First-principles data

Crystal & Symmetry & System & Method & Remark & Result & experiment \\
\hline
NpCuSbO & P4/nmm, tetragonal & - & DFT (LDA) & - & net magnetic moment 0.81 μB per atom & - \\
Y2Ni4AlSi3 & P-4m2, tetragonal & -1.6% isotropic strain within the (001) plane & PBEsol+DMFT & - & calculated band gap 0.00 eV & - \\
K4Li2AlGaP4 & I222 & at 4 GPa & DFT-PBEsol & - & hole mass (harmonic mean over directions) 0.889 m_e & - \\
InAl2P2Sb & Cm, monoclinic & - & DFT-PBEsol & - & shear modulus (Hill average) 34.88 GPa; Young's modulus (Hill average) 89.32 GPa; Poisson's ratio (Hill average) 0.281; Vickers hardness (empirical estimate) 5.266 GPa; longitudinal speed of sound in a polycrystal 5.367 km/s & - \\
Mn4N & Pm-3m & -1.6% uniaxial strain along [111] & DFT-PBEsol & doubtful & density of states within about 0.2 eV of the Fermi level 0.951 states/eV per atom; spin polarisation near the Fermi level 59.12 %; largest spin moment on one atom 3.018 μB; energy relative to the unstrained cell 2.971 meV/atom; uniaxial stress, positive in tension -5.885 GPa & unstrained Mn4N (Pm-3m): ordered moment = 3.7 μB (for Mn, 300 K, corner Mn site, neutron diffraction) \\
Cu7Cd & Fm-3m, cubic & at a pressure of 5 GPa & OFR2 & - & volume 12.0 Å³ per atom & - \\
In4GeS3 & I4/mmm, tetragonal & - & MACE-MPA-0 (machine-learned potential) & - & lowest optical phonon at the zone centre (negative if imaginary) 46.94 cm⁻¹ & - \\
Ta5VCr2 & I4/mmm & +4.5% biaxial strain in the (110) plane, other dimensions held & DFT-HSE06 & - & calculated band gap 0.00 eV & - \\
Lu3Si7 & Cmmm, orthorhombic & - & r2SCAN+SOC & - & calculated band gap 0.00 eV & - \\
CdCr2SnO6 & R3, rhombohedral & - & DFT-PBEsol & - & net magnetic moment 0.60 μB per atom & - \\
InRuGa & Cmcm, orthorhombic & - & PET-OMat-S (machine-learned potential) & - & lowest optical phonon at the zone centre (negative if imaginary) 74.50 cm⁻¹ & - \\
Co2Pb3 & P-4c2, tetragonal & - & DFT-PBEsol & - & formation energy 0.35 eV per atom & - \\
AlGaNAs & Pmm2 & Pmm2 order with 67% unlike pairs & SCAN & - & density of states within about 0.4 eV of the Fermi level 0.117 states/eV per atom & - \\
Sc2S & P63mc & at 3 GPa & DFT-PBEsol & - & density of states within about 0.2 eV of the Fermi level 0.824 states/eV per atom & - \\
Ir5Ni3 & I-4m2, tetragonal & -0.8% isotropic strain within the (001) plane & DFT-PBEsol & - & density of states within about 0.2 eV of the Fermi level 1.554 states/eV per atom; energy relative to the unstrained cell 2.313 meV/atom; mean in-plane stress, positive in tension -3.892 GPa & - \\
Sn2Ge3C & Cm & - & SevenNet-0 (machine-learned potential) & doubtful: it relaxed to a cell whose proportions differ from the given one's by over 8% & elastic Debye temperature 196.5 K & - \\